Simulation summary

formula & functional & Δ‡S at 298 K and 1 bar (singlet PES, referenced to separated reactants) [J/(mol K)] & ZPE contribution to ΔH‡ relative to the separated reactants on the singlet surface [kJ mol⁻¹] \\
\hline
vapor-phase conversion of Pt(CH2CHCH2)2 into PtH2(CH2CHCH2)2 via H2 oxidative addition & ωB97X-D3(BJ) & -117.7 & 9.6 \\